r2SCAN+SOC predicts that Hf3Nb3Pd4Al6 (Amm2, #38) (remark: doubtful: it includes the strain energy of another functional's geometry) has an enthalpy of mixing ΔH_mix from the P-62m end members Hf3Pd2Al3 and Nb3Pd2Al3 of 15.97 meV per atom.